Formula; System; Functional; Remark; Result
substitutional Hf impurity at a lattice site 5.2 Å beneath the (111) surface of Mo; -; BEEF-vdW on rescaled rev-vdW-DF2 geometries; the same calculation in rev-vdW-DF2 missed its lab check on pure metals; Hf_Mo defect formation energy with chemical potentials from solid Hf and solid Mo -0.13 eV
amorphous Ru80P20 with one Ru atom replaced by B; average over sites; RPBE on r2SCAN geometries; "not checked against measurements; a learned potential made the glass"; E_sub (vs. bulk B and bulk Ru) 0.20 eV